DFT results

1. Lu2 S2 Te1 [Immm]: PET-OMat-S (machine-learned potential) Voigt–Reuss–Hill shear modulus 26.25 GPa, polycrystalline Young's modulus (Hill) 66.90 GPa, Poisson's ratio (Hill) 0.274, isotropic aggregate VP 3.653 km/s, polycrystalline shear wave velocity 2.037 km/s, Debye temperature from elastic constants 221.2 K
2. Cr1 Mo2 S2 Se4 [P3m1], (0001) biaxial strain, ε = -2%: r2SCAN+rVV10 (remark: not the ground state; doubtful) cell length a 3.160 Å, c 19.92 Å, crystal density 6.014 g/cc, mean nearest-neighbour distance 2.439 Å, minimum first-shell coordination distance d_min of Mo 2.501 Å, longest Mo bond length in the first coordination shell 2.501 Å
3. Cd4 S1 Se2 Te3 Zn2 [P1], (100) biaxial strain, ε = -1%: PBEsol V/N 28 Å^3/atom
4. Li2YBiTe4 [P2/m]: vdW-DF-C09 formation energy from the elements -1.0 eV atom⁻¹
5. Cu1 Ta3 W2 [P4/mmm]: HSEsol (remark: without LO-TO splitting) ω_max(Γ) 197 1/cm
6. In3AsS3 [Cm], +3% uniaxial strain along [001]: HSE06 cell length a 13.74 Å, b lattice parameter 4.055 Å, c 7.381 Å, crystal density 4.221 g/cc, mean nearest-neighbour distance 2.476 Å, minimum first-shell coordination distance d_min of In 2.397 Å
7. half-Heusler NaMgP: LDA V/N 20 Å^3/atom
8. BaLaZn2Ge2 [P-3m1]: LAK formation energy from the elements -0.6 eV atom⁻¹
9. Br2 Cl4 K2 Mn1 [I4/mmm]: PBEsol+U net spin moment 0.3 μB/atom
10. Ir1 Mg1 Ta1 Zn1 [F-43m]: PBEsol formation energy from the elements -0.3 eV atom⁻¹
11. Mo1 Pt4 [I4/m], (001) biaxial strain, ε = -1%: HSE06 V/N 15 Å^3/atom
12. Hg3 Mg1 Te4 [R3m]: PBEsol (remark: doubtful) isotropic average of the lattice thermal conductivity tensor at 300 K 1.430 W m-1 K-1, lattice thermal conductivity in the c direction at 300 K 0.856 W m-1 K-1, isotopically pure lattice thermal conductivity κ_pure at 300 K, averaged over x, y and z 1.437 W m-1 K-1
13. Ga1 P1 Pd4 Zn1 [P4/mmm]: PET-OMat-S (machine-learned potential) minimum optical phonon frequency ω_min at the Γ point (imaginary modes negative) 67.23 1/cm
14. C3 Si3 Ti2 W4 [P3m1]: PBEsol (remark: without LO-TO splitting) ω_max(Γ) 727 1/cm
15. As1 Bi1 Ga2 [I-42d]: PET-OMAD-S (machine-learned potential) formation energy from the elements -0.1 eV atom⁻¹
16. Ir1 Mo4 Nb2 Pt1 [Pmmm]: HSE06 electronic DOS in a window of about ±0.2 eV centered on the Fermi energy 0.914 states/eV per atom
17. Ga2 In2 Se3 Te1 [R3m]: SevenNet-l3i5+D3(BJ) (machine-learned potential) minimum optical phonon frequency ω_min at the Γ point (imaginary modes negative) 16.21 1/cm
18. Cd1 Pt2 [P-3m1]: r2SCAN (ρλ)_ab 6.939 10⁻¹⁶ Ω m², ρλ along the c-axis 22.42 10⁻¹⁶ Ω m²
19. Zr4C5 [I4/m], on the lattice of Ti4C5: PBEsol electronic DOS in a window of about ±0.2 eV centered on the Fermi energy 0.335 states/eV per atom
20. orthorhombic Cu3Ge, (010) biaxial strain, ε = +2%: PBEsol (remark: doubtful) strain energy 5.287 meV/atom
21. post-perovskite MgSiO3: r2SCAN minimum optical phonon frequency ω_min at the Γ point (imaginary modes negative) 206.7 1/cm
22. Ta2NbRu6Pt3 [C2/m]: TM electronic DOS in a window of about ±0.4 eV centered on the Fermi energy 0.713 states/eV per atom
23. Au6 Hg2 Pt3 Zn1 [Cmm2]: PET-OMat-S (machine-learned potential) V/N 18 Å^3/atom
24. Ba1 Hf1 N2 [I-42d]: PBEsol C13 75.62 GPa, C33 80.81 GPa, C44 39.33 GPa, Poisson's ratio (Hill) 0.346, isotropic aggregate VP 4.137 km/s, polycrystalline shear wave velocity 2.007 km/s
25. MgAg2Cu [I4/mmm]: EAM (force field) V/N 17 Å^3/atom
26. As1 B2 K6 Sb3 [P1]: SevenNet-l3i5 (machine-learned potential) Debye temperature from elastic constants 126.9 K
27. Cd3 Mg2 Se2 Te4 Zn1 [C2]: r2SCAN Zn–neighbour distance averaged over the 4 closest atoms 2.654 Å, Cd–neighbour distance averaged over the 4 closest atoms 2.776 Å
28. Ni2 Pt1 Zn3 Zr3 [P-62m]: PBEsol (remark: without LO-TO splitting) ω_max(Γ) 236 1/cm
29. Ag1 F8 Sc1 Sr2 [I4/mmm]: MS0 effective mass of electrons 0.69 m_e
30. anatase TiO2, [100], [001] shear strain component = +1.5%: AM05 strain energy 0.279 meV/atom, stress in shear 0.512 GPa
31. Mg1 O1 Sc2 [R3m]: HSE06 electronic DOS in a window of about ±0.2 eV centered on the Fermi energy 0.599 states/eV per atom, avg. Fermi velocity vF 3.486 10⁵ m/s
32. GaAl3Sb4 [I-42m]: PET-OMAD-S (machine-learned potential) C44 37.10 GPa, Poisson's ratio (Hill) 0.248, theoretical Vickers hardness (Hv, empirical model) 4.345 GPa, isotropic aggregate VP 4.334 km/s, polycrystalline shear wave velocity 2.510 km/s, Debye temperature from elastic constants 270.0 K